{"compound": "orthorhombic Ce3 In1 S6", "space_group": "P21212", "method": "r²SCAN", "average Bader volume per Ce atom [Å³]": 19.8, "average Bader volume per In atom [Å³]": 15.3, "average Bader volume per S atom [Å³]": 26.6}
{"compound": "rhombohedral KCmO2", "space_group": "R-3m", "method": "r²SCAN", "formation energy [eV/atom]": -2.8}